[GGA-PBEsol] MoNi (space group P4/mmm), W substituting for Mo, under +1.6% of biaxial strain in the (001) plane, 12.5% W: unit-cell parameter a = 2.649 Å, length of lattice vector c = 3.680 Å, average distance from the dopant site to its 12 nearest neighbors = 2.633 Å, change in cell volume per atom = 0.097 %